When the reaction SiHCl3(g) → SiCl3* + H* (dissociative adsorption; SiCl3 goes to the Si rest atom and H to the Si adatom) at an adatom and the nearest rest atom (bare Si and bare Si) on clean Si(111)-2×2 with adatoms (cell area 1.54 nm²) is calculated with transition-state theory on rev-vdW-DF2//r2SCAN+rVV10 (remark: r2SCAN+rVV10 missed its lab check on barriers; a barrierless path may exist), the log10(r/s⁻¹) per free site from the gas at 1 Torr and 400 °C is 1.8, the log10(r/s⁻¹) per free site from the gas at 1 Torr and 600 °C is 1.7, the log10(r/s⁻¹) per free site from the gas at 1 Torr and 800 °C is 1.7, the log10(r/s⁻¹) per free site from the gas at 1 Torr and 1000 °C is 1.8, the log10(k/s⁻¹) from the adsorbed state at 400 °C is 9.5 and the log10(k/s⁻¹) from the adsorbed state at 600 °C is 10.1.

When the reaction O-Ti(OiPr)3* + H2O → O-Ti(OH)(OiPr)2* + iPrOH (co-reactant's ligand exchange; following O-H* + Ti(OiPr)4 → O-Ti(OiPr)3* + iPrOH; the grafted Ti is bonded to one O and one OH of the surface) on amorphous InGaZnO4 with 6.9 OH per nm² (1.16 nm² cell) is calculated with transition-state theory on RPBE//r2SCAN+rVV10 (remark: r2SCAN+rVV10 missed its lab check on barriers; one patch of a glass that a learned potential made; the products lie above the transition state), the log10(rate/s⁻¹) per free site from the gas at 1 Torr, 200 °C is 0.3, the log10(rate/s⁻¹) per free site from the gas at 1 Torr, 300 °C is 0.6, the log10(rate/s⁻¹) per free site from the gas at 1 Torr, 400 °C is 0.8, the log10(k/s⁻¹) from the adsorbed state at 100 °C is 3.6, the log10(k/s⁻¹) from the adsorbed state at 200 °C is 5.5 and the log10(k/s⁻¹) from the adsorbed state at 300 °C is 6.8.

When the reaction SiH4(g) + Cl* → H* + SiH3Cl(g) (exchange with a surface group; the two bonds swap partners) at a surface Ge atom on Cl-covered Ge(110) (1.36 nm² cell) is calculated with transition-state theory on HSE06-D3(BJ)//r2SCAN+rVV10 (remark: not checked against measurements; includes the strain of a crowded layer), the log10(rate/s⁻¹) per free site from the gas at 1 Torr, 300 °C is -12.5, the log10(rate/s⁻¹) per free site from the gas at 1 Torr, 400 °C is -10.2 and the log10(rate/s⁻¹) per free site from the gas at 1 Torr, 500 °C is -8.5.

When the reaction N-H* + SiCl4 → N-SiCl3* + HCl (first ligand exchange) on α-cristobalite SiO2(101) surface with 4.9 NH2/nm² (cell area 1.63 nm²) is calculated with transition-state theory on RPBE//r2SCAN+rVV10 (remark: r2SCAN+rVV10 missed its lab check on barriers; the surface is metastable, as it has a lower form), the log10(r/s⁻¹) per free site from the gas at 1 Torr and 100 °C is -12.7, the log10(r/s⁻¹) per free site from the gas at 1 Torr and 200 °C is -9.9, the log10(r/s⁻¹) per free site from the gas at 1 Torr and 300 °C is -8.0 and the log10(r/s⁻¹) per free site from the gas at 1 Torr and 400 °C is -6.7.

When the reaction SiH2Cl2(g) → SiH2Cl* + Cl* (dissociative adsorption) at the two atoms of one dimer (bare Ge and bare Ge) on otherwise H-covered Si(001)-2×1 (2.36 nm² cell) is calculated with transition-state theory on HSE06-D3(BJ)//r2SCAN+rVV10 (remark: r2SCAN+rVV10 missed its lab check on barriers), the log10(rate/s⁻¹) per free site from the gas at 1 Torr, 400 °C is 2.4, the log10(rate/s⁻¹) per free site from the gas at 1 Torr, 600 °C is 2.2, the log10(rate/s⁻¹) per free site from the gas at 1 Torr, 800 °C is 2.1, the log10(rate/s⁻¹) per free site from the gas at 1 Torr, 1000 °C is 2.1, the log10(k/s⁻¹) from the adsorbed state at 400 °C is 9.6 and the log10(k/s⁻¹) from the adsorbed state at 600 °C is 10.1.

When the reaction Si2H6(g) → SiH3* + SiH3* (dissociative adsorption) at the two atoms of one dimer (bare Si and bare Si) on otherwise H-covered Si0.25Ge0.75(001)-2×1, strained to the lattice of Si (−3.0%) (2.36 nm² cell) is calculated with transition-state theory on HSE06-D3(BJ)//r2SCAN+rVV10 with a ωB97M-V cluster correction (remark: r2SCAN+rVV10 missed its lab check on barriers; one random arrangement of the alloy), the log10(rate/s⁻¹) per free site from the gas at 1 Torr, 300 °C is 2.3, the log10(rate/s⁻¹) per free site from the gas at 1 Torr, 400 °C is 2.2, the log10(rate/s⁻¹) per free site from the gas at 1 Torr, 500 °C is 2.1, the log10(k/s⁻¹) from the adsorbed state at 300 °C is 8.0, the log10(k/s⁻¹) from the adsorbed state at 400 °C is 8.6 and the log10(k/s⁻¹) from the adsorbed state at 500 °C is 9.0.

When the reaction SiH2Cl2(g) → SiHCl2* + H* (dissociative adsorption) at the two atoms of one dimer (bare Si and bare Si) on clean Si(001)-2×1, with one Ga atom just under the site (2.36 nm² cell) is calculated with transition-state theory on r2SCAN+rVV10 (remark: this method missed its lab check on barriers), the log10(rate/s⁻¹) per free site from the gas at 1 Torr, 400 °C is 2.1, the log10(rate/s⁻¹) per free site from the gas at 1 Torr, 600 °C is 2.0, the log10(rate/s⁻¹) per free site from the gas at 1 Torr, 800 °C is 1.9, the log10(rate/s⁻¹) per free site from the gas at 1 Torr, 1000 °C is 1.9, the log10(k/s⁻¹) from the adsorbed state at 400 °C is 11.0 and the log10(k/s⁻¹) from the adsorbed state at 600 °C is 11.2.

When the reaction O-H* + MoO2Cl2 → O-MoO2Cl* + HCl (first ligand exchange) on AlN(10-10), with one OH on each top Al and one H on each top N (0.93 nm² cell) is calculated with transition-state theory on RPBE//r2SCAN+rVV10 (remark: r2SCAN+rVV10 missed its lab check on barriers; the products lie above the transition state), the log10(rate/s⁻¹) per free site from the gas at 1 Torr, 300 °C is -6.5 and the log10(rate/s⁻¹) per free site from the gas at 1 Torr, 400 °C is -5.5.

We ran transition-state theory on r2SCAN+rVV10 on the reaction N-WF5* + NH3 → N-WF4(NH2)* + HF (co-reactant's ligand exchange; following N-H* + WF6 → N-WF5* + HF; the grafted W is bonded to one N of the surface; one surface proton has also moved) on β-Si3N4(0001) surface with 6.0 NH2/nm² and 6.0 NH/nm² (1.50 nm² supercell) (remark: this method missed its lab check on barriers; the products lie above the transition state) and found that its log10(rate/s⁻¹) per free site from the gas at 1 Torr, 100 °C is -4.5, its log10(rate/s⁻¹) per free site from the gas at 1 Torr, 200 °C is -3.4, its log10(rate/s⁻¹) per free site from the gas at 1 Torr, 300 °C is -2.7, its log10(rate/s⁻¹) per free site from the gas at 1 Torr, 400 °C is -2.2, its log10(k/s⁻¹) from the adsorbed state at 100 °C is 0.0 and its log10(k/s⁻¹) from the adsorbed state at 200 °C is 2.2.

When the reaction PH3(g) → PH2* + H* (dissociative adsorption; PH2 goes to the Ga atom and H to the As atom) at the two atoms of one dimer (bare Ga and bare As) on clean GaAs(001)-c(4×4)α (the dimer is the middle one of its block, 1.28 nm² cell) is calculated with transition-state theory on HSE06-D3(BJ)//r2SCAN+rVV10 (remark: r2SCAN+rVV10 missed its lab check on barriers), the log10(rate/s⁻¹) per free site from the gas at 1 Torr, 400 °C is -1.2, the log10(rate/s⁻¹) per free site from the gas at 1 Torr, 550 °C is -0.5, the log10(rate/s⁻¹) per free site from the gas at 1 Torr, 700 °C is 0.1, the log10(k/s⁻¹) from the adsorbed state at 400 °C is 2.7, the log10(k/s⁻¹) from the adsorbed state at 550 °C is 4.5 and the log10(k/s⁻¹) from the adsorbed state at 700 °C is 5.7.

When the reaction NH3(g) → NH2* + H* (dissociative adsorption; NH2 goes to the Si atom and H to the C atom) at two bonded surface atoms (bare Si and bare C) on otherwise H-passivated 4H-SiC(11-20) (1.07 nm² supercell) is calculated with transition-state theory on rev-vdW-DF2//r2SCAN+rVV10 (remark: r2SCAN+rVV10 missed its lab check on barriers), the log10(rate/s⁻¹) per free site from the gas at 1 Torr, 1600 °C is 4.6, the log10(k/s⁻¹) from the adsorbed state at 1100 °C is 11.4, the log10(k/s⁻¹) from the adsorbed state at 1350 °C is 11.7 and the log10(k/s⁻¹) from the adsorbed state at 1600 °C is 11.8.

When the etch step CHF3(g) → CHF2 (on 1 O and 1 Ti) + F (on 1 Ti) (CHF3 breaking its C-F bond) on bare anatase TiO2(101) surface (1.16 nm² supercell) is calculated with transition-state theory on r2SCAN+rVV10 (remark: not checked against measurements), the log10(rate/s⁻¹) per free site, from the gas at 1 Torr and 25 °C is -16.9, the log10(rate/s⁻¹) per free site, from the gas at 1 Torr and 250 °C is -9.0, the log10(rate/s⁻¹) per free site, from the gas at 1 Torr and 600 °C is -4.5, the log10(k/s⁻¹) from the adsorbed state at 25 °C is -14.2, the log10(k/s⁻¹) from the adsorbed state at 250 °C is -2.9 and the log10(k/s⁻¹) from the adsorbed state at 600 °C is 3.1.